Simulation summary

* Cu2RhSn [P4/mmm, No. 123]: r2SCAN D(EF) 0.56 per eV per atom
* Na2Sr3PbO6 [C2/m, No. 12]: r2SCAN E(VB) − E(VB−1) 0.00 eV